First-principles data

TiB2 (P6/mmm), Si migration by the vacancy mechanism, on Ti's site, paired with a vacancy of Ti
functional: r²SCAN
remark: not checked against measurements; an upper bound; activation energies built on it missed their lab check
migration barrier (within the (001) plane): 4.85 eV
upper bound on the migration barrier (in all three dimensions): 9.08 eV
top of the highest hop in which the guest moves (above the lowest guest-vacancy pair): 0.13 eV

a-Si3N4 with 4.3 NH2/nm² and 4.3 NH/nm², bis(acetylacetonato)dioxomolybdenum adsorbed on a full inhibitor layer of acetic acid (bound by AcOH + NH2* → C2H3O2* + NH3; 4.3 per nm²), slab cell with a surface area of 1.16 nm²
functional: r2SCAN+rVV10
remark: one patch of a glass that a learned potential made; the slab has a lower form
shortest distance from the molecule's H to an inhibitor's O: 2.22 Å
height of the precursor's Mo above the undisturbed layer's top heavy atom: 0.7 Å
net Bader charge of the adsorbed molecule: -0.01 e

Mo(110), with half a layer of O in threefold hollows (2×1), reaction H2O → OH* + H* (dissociative adsorption), 1.12 nm² cell
functional: r2SCAN+rVV10
Bader charge of the reacting Mo atom at the transition state: 0.40 e
Bader charge of the reacting H atom at the transition state: 0.65 e

a-HfO2 with a surface OH coverage of 6.7 per nm², bis(cyclopentadienyl)dimethylhafnium adsorbed on a full inhibitor layer of aniline (bound by aniline + OH* → C6H6N* + H2O; 4.2 per nm²), slab cell with a surface area of 1.19 nm²
functional: optB88-vdW//r2SCAN+rVV10
remark: not checked against measurements; one patch of a glass that a learned potential made
molecular adsorption energy (negative if bound): -0.85 eV

a-InGaZnO4 (low density, 5.24 g/cc), O atom (bonded to 2 Ga and 2 Zn; 2.25 Å from the defect) at interstitial H (charge -1; as a hydroxyl; nearest metals Ga at 2.6 Å, In at 2.7 Å, In at 2.7 Å, In at 2.9 Å and Zn at 3.0 Å)
functional: r²SCAN
remark: such values missed their lab check; a learned potential made the glass; metals trap two of the electrons, and in HSE06 such forms are almost never as stable as charge +1; includes a lasting rearrangement of the glass
quadrupole coupling C_Q of ¹⁷O: 3.11 MHz
field-gradient asymmetry η: 0.66

zinc-blende GaAs (#216), O-N pair (O_As–N_As), charge +1, atom: N with 4 Ga at 1.97 to 2.11 Å, part of the defect
functional: r2SCAN ΔSCF
remark: such values missed their lab check; one k-point can split like atoms by about 0.3 eV
core-level N 1s binding-energy shift (relative to N on As's site at charge 0): 0.34 eV
initial-state part of the N 1s shift (relative to N on As's site at charge 0): 0.34 eV
final-state (screening) part of the N 1s shift (relative to N on As's site at charge 0): 0.00 eV

clean ruthenium (0001) surface, reaction Hf(NO3)4 → HfN4O12* (with its ring open) at a full inhibitor layer of aniline (bound by aniline → C6H6N* + ½ H2; 1.9 per nm²), less one molecule per cell,, supercell area 1.57 nm², p_gas = 10 Pa
functional: transition-state theory on r2SCAN+rVV10
remark: not checked against measurements; from a constrained structure, not a true saddle; with estimated vibrations
log10 of the reaction probability per collision (250 °C): 0.0

pristine TiN(100), reaction [C4H9O3P]H* + MoO2Cl2 → [C4H9O3P]MoO2Cl* + HCl at a full inhibitor layer of butylphosphonic acid (bound by BuPO3H2 → PC4H10O3* + ½ H2; 5.6 per nm²), less one molecule per cell,, slab cell with a surface area of 1.78 nm²
functional: r2SCAN+rVV10
reacting H-Cl distance at the transition state: 1.37 Å
reacting Mo-O distance at the transition state: 2.07 Å
reacting O-H distance at the transition state: 1.59 Å
reacting Mo-Cl distance at the transition state: 2.73 Å